| compound | space group | expt. | method | result |
|---|---|---|---|---|
| Li2CoO3 | C2/m | - | DFT-HSE06 | calculated smallest direct band-gap energy E_g,dir 2.88 eV; volumetric mass density 4.23 g/cm^3 |
| TiGeO4 | P21212 | - | DFT-HSE06 | calculated smallest direct band-gap energy E_g,dir 3.95 eV |
| Na3TlF6 | R3 | - | DFT-HSE06 | calculated smallest direct band-gap energy E_g,dir 5.51 eV |
| Rb2TlI3 | P-3m1 | - | DFT-HSE06 | calculated smallest direct band-gap energy E_g,dir 3.89 eV |
| Li8Ca3MgF16 | Pmm2 | - | DFT-r2SCAN | calculated smallest direct band-gap energy E_g,dir 7.25 eV |
| Na2ThTeO6 | R-3 | - | DFT-r2SCAN | calculated smallest direct band-gap energy E_g,dir 4.34 eV |
| CsCoTi2O6 | Immm | - | DFT-HSE06 | calculated smallest direct band-gap energy E_g,dir 3.43 eV |
| AgPbSeI | P3m1 | - | DFT-HSE06 | calculated smallest direct band-gap energy E_g,dir 1.84 eV |
| BaPtI6 | C2/c | - | DFT-HSE06 | calculated smallest direct band-gap energy E_g,dir 1.57 eV |
| ThBe2C2 | P-3m1 | - | HSE06+D3 | calculated smallest direct band-gap energy E_g,dir 0.71 eV; calculated band gap with SOC 0.49 eV; volumetric mass density 7.94 g/cm^3; energy relative to competing phases 221 meV atom⁻¹ |
| Tl2CdAs2Te5 | P3m1 | - | DFT-HSE06 | calculated smallest direct band-gap energy E_g,dir 0.91 eV |
| Ge3Br4Cl2 | P-1 | - | DFT-HSE06 | calculated smallest direct band-gap energy E_g,dir 3.32 eV |
| Rb2Lu2HfO6 | Cm | - | DFT-HSE06 | calculated smallest direct band-gap energy E_g,dir 5.58 eV |
| LiScTe2 | R-3m | - | DFT-HSE06 | calculated smallest direct band-gap energy E_g,dir 2.07 eV |
| BaSrNCl | P21/m | - | DFT-HSE06 | calculated smallest direct band-gap energy E_g,dir 2.32 eV |
| TlBH4 | F-43m | - | DFT-HSE06 | calculated smallest direct band-gap energy E_g,dir 4.83 eV |
| Na2As2SeS3 | P1 | - | DFT-HSE06 | calculated smallest direct band-gap energy E_g,dir 2.03 eV |
| KVO2F2 | P21/m | - | DFT-HSE06 | calculated smallest direct band-gap energy E_g,dir 3.92 eV |
| KBaCl3 | P3m1 | - | DFT-HSE06 | calculated smallest direct band-gap energy E_g,dir 6.66 eV; volumetric mass density 2.95 g/cm^3; energy relative to competing phases 56 meV atom⁻¹ |
| CsGaS2-mC16 | - | - | DFT-HSE06 | calculated smallest direct band-gap energy E_g,dir 4.31 eV |
| Cs2SnP2 | Ibam | - | DFT-HSE06 | calculated smallest direct band-gap energy E_g,dir 2.36 eV |
| AgI2 | R-3m | - | DFT-HSE06 | calculated smallest direct band-gap energy E_g,dir 1.06 eV |
| Na3LuF6 | P-1 | - | DFT-r2SCAN | calculated smallest direct band-gap energy E_g,dir 6.35 eV |
| ferroelectric KH2PO4 | - | KH2PO4 (I-42d): optical gap = 7.0 eV (approximate one-photon absorption edge) | DFT-HSE06 | calculated smallest direct band-gap energy E_g,dir 7.42 eV |